First-principles data

HISS gives In4STe5 in C2/m (remark: doubtful: the result may owe much to the strain of another method's geometry) a mean density of states in a window of roughly ±0.2 eV centred on E$_{F}$ of 0.321 states/eV per atom.